| crystal | system | method | remark | result |
|---|---|---|---|---|
| bare wz-ZnO(10$\bar{1}$0) | recoil ejection of Zn from the surface, kick along the outward normal to the Zn atom, which has 4 Zn-O bonds to the surface and lies 0.84 Å below the highest atom, 1.34 nm² cell at 0 K | r2SCAN+rVV10 on r2SCAN geometries | not checked against measurements | vertical dissociation energy for removing a neutral zinc atom at fixed geometry 7.99 eV |
| baddeleyite-type hafnium oxide | titanium substituting for hafnium neighboring zirconium substituting for hafnium, charge +1, spin 1/2, about C1 symmetry, nucleus: Zr with 7 O at 2.03 to 2.24 Å, part of the defect, 2.24 Å from the atom with the most spin | HSE06 | hardly checked against measurements for such a metal; the isotropic part is numerically unsure by about 3 MHz; the isotropic part lacks core polarization | zirconium-91 principal hyperfine coupling (smallest in magnitude) 7.29 MHz; A(⁹¹Zr) principal value (middle in magnitude) 7.85 MHz; ⁹¹Zr hyperfine interaction tensor eigenvalue of greatest magnitude 9.03 MHz |